DFT results

double perovskite LiBa2OsO6 was studied in DFT-r2SCAN, where its elastic stiffness C11 equals 130 GPa, its elastic stiffness C12 equals 77.9 GPa and its elastic stiffness C44 equals 66.7 GPa.

InSe3 in P1 was studied in r²SCAN+rVV10, where its conduction-band effective mass equals 0.47 m0.

Within DFT-r2SCAN, ScTi5Ga6 in C2/m is found to have a volume of 16.0 Å^3/atom.

Hf2VCr3 in R-3m was studied in DFT-r2SCAN, where its electric field gradient Vzz at Hf equals 4.21 ×10²¹ V/m², its hafnium electric field gradient (EFG) asymmetry parameter equals 0.37, its Hf quadrupolar coupling magnitude equals 343 MHz, its highest-frequency Hf NQR line equals 72.4 MHz, its electric field gradient Vzz at V equals 1.41 ×10²¹ V/m² and its vanadium electric field gradient (EFG) asymmetry parameter equals 0.18.